DFT results

Q: What does r²SCAN give for K6PaO6 [R-3]?
A: The E_form is -2.09 eV per atom.

Task: estimate the r²SCAN result for Sc5Fe2Cu [I4/mcm].
Answer: E_form -0.03 eV per atom

Task: estimate the r²SCAN result for RbSb2O4(PO4) [C2/c].
Answer: E_form -1.93 eV per atom

Q: What does r²SCAN give for Cr4ZnAlC2 [P-6m2]?
A: The E_form is -0.05 eV per atom.

Task: estimate the r2SCAN+rVV10 result for Na2Sc2ZrSe6 [C2/m].
Answer: E_form -1.76 eV per atom

Task: estimate the r2SCAN+rVV10 result for Cs2LiAcBr6 [P21/c].
Answer: E_form -2.11 eV per atom

Task: estimate the r2SCAN+U result for ZnV2O4 [P1].
Answer: E_form -2.31 eV per atom

Task: estimate the r²SCAN result for Cd2(HF2)(PF6)F2 [P-1].
Answer: E_form -2.48 eV per atom

Task: estimate the r²SCAN result for LaRh5Si2 [Immm].
Answer: E_form -0.84 eV per atom

Q: What does r²SCAN give for Ca2Zn6Sn [P-3m1]?
A: The E_form is -0.29 eV per atom.

Q: What does r2SCAN+U give for GdVF6 [Fm-3m]?
A: The E_form is -3.74 eV per atom.

Q: What does r²SCAN give for γ0-lithium zinc silicate?
A: The E_form is -2.49 eV per atom.